Within HSE06, ordered Ba<sub>0.5</sub>Sr<sub>0.5</sub>F in R-3m, no. 166 is found to have a density of states within about 0.2 eV of the Fermi energy of 0.191 states/eV per atom and an average v<sub>F</sub> of 3.110 10⁵ m/s.
Within MS-B86bl, the (0001) surface of AuBi<sub>6</sub>Pd<sub>3</sub>Sb<sub>2</sub> in R-3, no. 148 (11.9 Å film) is found to have a density of states within about 0.2 eV of the Fermi energy of 0.558 states/eV per atom.
The (101) surface of PtRh<sub>4</sub>Ta<sub>5</sub> in P4/mmm, no. 123 (5.6 Å film) was studied in HSE06, where its density of states within about 0.2 eV of the Fermi energy equals 0.738 states/eV per atom.
Within r²SCAN, AlLa<sub>6</sub>Te<sub>2</sub> in P-62m, no. 189 is found to have a density of states within about 0.2 eV of the Fermi energy of 1.224 states/eV per atom.
Within PBEsol, the (101) surface of Ba<sub>5</sub>In<sub>4</sub>Mg<sub>4</sub> in C2/m, no. 12 (9.4 Å film) (remark: doubtful: the cells may differ in a second way, such as a distortion that only some of them made, so their differences needn't come from the stated change) is found to have a density of states within about 0.2 eV of the Fermi energy of 0.665 states/eV per atom.
The (0001) surface of MgAg3Ga3 in R-3 (10.4 Å film) was studied in OFR2 (remark: doubtful), where its density of states within about 0.2 eV of the Fermi energy equals 0.333 states/eV per atom.
Au<sub>4</sub>RhSc<sub>5</sub> in P4/mmm, no. 123 was studied in HSE12s, where its density of states within about 0.2 eV of the Fermi energy equals 0.500 states/eV per atom.
Within HSE12s, TaNi4Al5 in P4/mmm is found to have a density of states within about 0.2 eV of the Fermi energy of 0.274 states/eV per atom.
Within PBEsol, Ta3Mo in P21/m is found to have a density of states within about 0.2 eV of the Fermi energy of 0.886 states/eV per atom.
PTeU in I4/mmm, no. 139 was studied in r²SCAN, where its density of states within about 0.2 eV of the Fermi energy equals 0.922 states/eV per atom, its spin polarisation in the vicinity of the Fermi level equals 70.33 % and its maximum atom-resolved spin moment equals 1.971 Bohr magnetons. As measured, PTeU (I4/mmm) has an ordered moment of 1.4 μB (UGeTe type, for U).
The (11-20) surface of Al<sub>3</sub>CuNi in R3m, no. 160 (4.2 Å film) was studied in LDA (remark: doubtful), where its density of states within about 0.2 eV of the Fermi energy equals 0.749 states/eV per atom.
The (110) surface of Cl<sub>6</sub>Cs<sub>2</sub>MnTl in Fm-3m, no. 225 (11.2 Å film) was studied in HSE06, where its density of states within about 0.2 eV of the Fermi energy equals 0.101 states/eV per atom, its spin polarisation in the vicinity of the Fermi level equals 100 % and its maximum atom-resolved spin moment equals 4.402 Bohr magnetons.